Computed values

A N-for-O substitution (site 1 of 4) in α-Cu2As2O7 (substitution level 1/28) was studied in DFT (PBEsol) (remark: not the ground state; doubtful: the moment doesn't fit the electron count, so bands are partly filled on this k-mesh), where its density of states within about 0.4 eV of the Fermi level equals 0.298 states/eV per atom, its spin polarisation near the Fermi level equals 2.14 %, its net spin moment of the cell equals 3.123 μB and its largest spin moment on one atom equals 0.515 μB. Within SevenNet-l3i5 (machine-learned potential), ordered Al0.5Ga1.5Ge2O7 (P1) is found to have a bulk modulus of 96 GPa. Within HLE17, MnRhPtAl (F-43m) is found to have a net moment of 1.2 μB per atom. RhCoRu6Sc8 (Cmmm) was studied in DFT (r2SCAN), where its energy of formation equals -0.6 eV per atom. Co3NiMn4 (Im-3m) was studied in DFT-LDA (remark: doubtful: it includes the strain energy of another functional's geometry), where its energy of mixing from NiMn and CoMn in the Pm-3m structure equals 15.28 meV/atom. Within DFT-LDA, a neutral Ge self-interstitial in Ge6Si5C3 (Cm) (28 atoms per supercell) is found to have a density of states within about 0.4 eV of the Fermi level of 0.131 states/eV per atom. Within MACE-MPA-0 (machine-learned potential), a neutral Ni-site vacancy (next to 2 Au and 6 Sn) in SnNiAuIn (P3m1) (supercell size: 36 atoms, reference: pure elements) is found to have a defect formation energy of 0.7 eV. Cu2SbTe3 (Cc) was studied in DFT (PBEsol), where its elastic Debye temperature equals 137.4 K. Within HSE06+D3, ordered PtS1.5Se0.5 (P2/m) is found to have a computed band gap of 1.0 eV. Al3Cu2Ru (P4/mmm) was studied in r²SCAN+SOC (remark: doubtful), where its density of states within about 0.4 eV of the Fermi level equals 0.210 states/eV per atom. Within PET-MAD-S 1.6 (machine-learned potential), Zn2SrF6 (C2/m) is found to have a lowest optical phonon at the zone centre (negative if imaginary) of 71.32 cm⁻¹. A neutral O-site vacancy (site 2 of 4) in V2Al2O7 (C2/c) (supercell size: 44 atoms, reference: pure elements) was studied in DFT (r2SCAN) (remark: doubtful: it includes the strain energy of another functional's geometry), where its defect formation energy equals 6.6 eV. the (001) perovskite IrCaO3 surface (7.9 Å thick film) was studied in DFT (r2SCAN), where its mean distance to the nearest neighbour equals 2.027 Å, its distance between the film's outermost nuclei equals 7.373 Å and its shortest distance between two atoms equals 1.891 Å. Within DFT-LDA, a vanadium-for-Zn substitution (site 2 of 4) in ordered Cd0.375Hg0.125Zn0.5Te (R3m) (substitution level 1/12) (remark: doubtful: the moment doesn't fit the electron count, so bands are partly filled on this k-mesh) is found to have a net spin moment of the cell of 2.875 μB and a largest spin moment on one atom of 3.045 μB. the (001) AgMgBa surface (Pnma) (4.5 Å thick film) was studied in rev-vdW-DF2, where its work function equals 2.4 eV. Within DFT (r2SCAN), a Cd-for-Ca substitution in CuRh3Ca2Sb4 (C222) (substitution level 1/6) is found to have a lattice constant a of 6.376 Å, a lattice constant b of 6.370 Å, a lattice constant c of 10.57 Å, a mean distance from the doped site to its 18 nearest neighbours of 3.553 Å and a change in volume per atom of 0.252 %.